{"compound": "amorphous oxide with a metal composition of In:Ga:Zn = 1:3:6", "system": "O atom (neighbours Ga at 1.90 Å (which has 5 O), Zn at 1.91 Å (4 O), Zn at 2.01 Å (5 O), Zn at 2.22 Å (4 O)), quenched structure 4, no defects, broadening of 1 eV, energy axis shifted so the ZnO peak matches experiment", "method": "r2SCAN with a full core hole", "remark": "such values missed their lab check; a learned potential made the glass", "O K-edge absorption onset at a cross section of 0.25 Mb [eV]": 532.19, "intensity-weighted mean energy of the O K-edge absorption (528–548 eV) [eV]": 538.77, "oxygen K-edge absorption peak energy (1st of 3 peaks) [eV]": 534.3, "hν at the 2nd of 3 O K-edge absorption maxima [eV]": 538.6, "O K-edge absorption peak energy (3rd of 3 peaks) [eV]": 541.3}
{"compound": "Ti + Pt system (two neutral atoms in free space)", "system": "lowest-energy electronic solution found, classical scattering integral over the repulsive part of the pair potential, energy as E_CM", "method": "scalar-relativistic MP2", "remark": "not checked against measurements; far from CCSD(T), as second order isn't enough", "MTCS at 100 eV [Å²]": 4.06, "MTCS at 300 eV [Å²]": 2.68, "MTCS at 1000 eV [Å²]": 1.54, "MTCS at 3000 eV [Å²]": 0.833}